DFT results

La3PtTe2, (100) film, about 9 Å thick (on the ordered crystal's own axes) / PBEsol / calculated electronic band gap 0.00 eV
rhombohedral Ca$_{3}$GaIr$_{2}$ (space group R$\bar{3}$c), neutral Ir vacancy (VIr), 24-atom supercell, referenced to the pure elements / PET-OMAD-S (machine-learned potential) / energy of formation 1.14 eV
tetragonal Mg$_{4}$SbSn (space group P4/mmm) / PET-OMat-S (machine-learned potential) / ΔH$_{f}$ -0.19 eV per atom
monoclinic Mo$_{2}$Se$_{8}$TiW (space group Cm), Sb replacing Se (SbSe) (site 4 of 8), 1-in-16 replacement / rVV10 / electronic density of states near the Fermi level (within about 0.4 eV) 0.379 states/eV per atom
monoclinic Pb$_{4}$Se$_{2}$Sn$_{3}$Te$_{5}$ (space group Cm), neutral Sn vacancy (VSn) (site 3 of 3), periodic cell with 42 atoms / HSE06 / calculated maximum gap around the Fermi energy 0.469 eV / calculated energy separation between the highest filled and lowest empty states 0.000 eV
CdS (space group R3m), P substituting for S (site 3 of 3), 1 in 12 / PET-OMat-S (machine-learned potential) / substitutional energy 2.01 eV
Bi3AsS3 (space group P21/m), (010) surface, 6.2 Å film / HSE06 / ⟨d$_{NN}$⟩ 2.607 Å / film thickness t from the outermost nuclear positions 4.127 Å / minimum nearest-neighbour distance 2.360 Å
tetragonal CrMo$_{2}$N$_{2}$Ta (space group P4mm), neutral Ta-on-Cr antisite (TaCr), 24-atom supercell, referenced to the pure elements / r2SCAN / energy of formation -1.41 eV
(10$\bar{1}$0)-oriented rhombohedral GaLaNi$_{2}$ surface (space group R$\bar{3}$m), slab thickness = 12.0 Å / r2SCAN / electronic density of states near the Fermi level (within about 0.2 eV) 0.682 states/eV per atom
rhombohedral CaNbO$_{3}$ (space group R3c), Fe replacing Ca (FeCa), 1-in-6 replacement / r2SCAN+rVV10 / substitutional energy 4.97 eV
tetragonal As$_{2}$Ni$_{7}$Te (space group I4/mmm) / PBEsol+DMFT / largest paramagnetic-state d-shell local moment at long times 0.084 Bohr magnetons / largest instantaneous d-electron local moment 0.995 Bohr magnetons
Mg2Ru2Sn, (100) film, about 10 Å thick (on the ordered crystal's own axes) / PBEsol+DMFT / largest paramagnetic-state d-shell local moment at long times 0.548 Bohr magnetons / largest instantaneous d-electron local moment 1.514 Bohr magnetons / quasiparticle mass renormalisation 1.440
hexagonal Ru$_{3}$Ta (space group P6$_{3}$/mmc), neutral Ta-on-Ru antisite (TaRu), periodic cell with 24 atoms / TM / electronic density of states near the Fermi level (within about 0.4 eV) 1.002 states/eV per atom
trigonal AgAlS$_{2}$ (space group P3m1), Pt replacing Al (PtAl), 1-in-9 replacement / PBEsol+SOC (remark: doubtful: the moment doesn't fit the electron count, so bands are partly filled on this k-mesh) / total spin magnetic moment of the cell 0.855 Bohr magnetons / maximum local spin moment 0.265 Bohr magnetons / max. abs. orbital moment on a single atom 0.063 Bohr magnetons
AgCu<sub>2</sub>AsS<sub>4</sub> (space group Pmn2<sub>1</sub>) / LDA (remark: doubtful: it includes the strain energy of another functional's geometry) / ΔH$_{f}$ -0.21 eV per atom
PbSnO3 (space group C2/m) / r2SCAN / minimum nearest-neighbour distance 2.041 Å
(100)-oriented tetragonal MgMnSi surface (space group P4/nmm), slab thickness = 3.8 Å / HSEsol (remark: doubtful: it includes the strain energy of another functional's geometry) / surface energy 1.30 J/m2
BaGa3Al4 (space group P4/mmm), neutral Ga vacancy (5-fold site), 32-atom cell / r2SCAN / electronic density of states near the Fermi level (within about 0.4 eV) 0.263 states/eV per atom
(101)-oriented tetragonal AlPd$_{2}$Pt surface (space group I4/mcm), slab thickness = 4.4 Å / HSE06 / calculated electronic band gap 0.00 eV
orthorhombic Fe$_{2}$HfO$_{6}$Pb (space group Pmn2$_{1}$) / PBEsol (remark: not the ground state; doubtful) / lowest zone-centre optic mode frequency (negative when imaginary) -207.9 1/cm
(110)-oriented tetragonal Fe$_{5}$NiPd$_{3}$Pt surface (space group P4mm), slab thickness = 5.6 Å / HSE06 / calculated electronic band gap 0.00 eV
Mg2Cd5STe6 (space group Cm), neutral Te vacancy (site 1 of 6), 28-atom cell, from the pure elements / SG4 (remark: doubtful: it includes the strain energy of another functional's geometry) / energy of formation 2.68 eV
(100)-oriented orthorhombic B$_{2}$CY surface (space group Pbam), slab thickness = 13.4 Å / r2SCAN / ⟨d$_{NN}$⟩ 1.825 Å / film thickness t from the outermost nuclear positions 12.52 Å / minimum nearest-neighbour distance 1.501 Å
monoclinic C$_{6}$GaIn$_{3}$Tl$_{4}$ (space group Pm) / OFR2 / electronic density of states near the Fermi level (within about 0.4 eV) 0.147 states/eV per atom